Simulation summary

1. SiO₂(101) (α-cristobalite, single SiOH: 4.9 nm⁻²), C atom (in C2H5Zn; bonded to 3 H and C) of the adsorbed product of the step O-SiMe3* + ZnEt2 → O-ZnEt* + SiMe3Et (earlier: SiMe3(NMe2) binds at O-H and loses NMe2 as HNMe2), adsorption density 0.61 nm⁻²: HSE06 ΔSCF on r2SCAN+rVV10 geometries (remark: its lab check passed, but had no case like this; the product may have lower forms) C 1s BE (vs. E_vac of the adsorbate-free surface, one-point calibration to experiment) 290.14 eV